Calculated properties

formula  case  theory  remark  acid dissociation constant (pKa) at 25 °C
aqueous-phase deprotonation step [Hf(C₄H₃O₆)(OH)(H₂O)₃] → [Hf(C₄H₃O₆)(OH)₂(H₂O)]⁻ + H₂O + H⁺  ligand, in any protonation state: L-tartrate  ωB97M-V/C-PCM//B3LYP-D4 with no outer waters and a literature proton hydration energy  the same calculation in ωB97M-V/SMD missed its lab check  -1.9
the aqueous equilibrium [WO(O2)2(H2O)2] ⇌ [WO(O2)2(OH)(H2O)]⁻ + H⁺  ligand, in any protonation state: peroxide  ωB97M-V/SMD//B3LYP-D4 with 12 explicit outer waters plus a DLPNO-CCSD(T) correction found without them  the same calculation in ωB97M-V/SMD missed its lab check; the method's mean absolute error on like measurements is 1.9 log units  0.2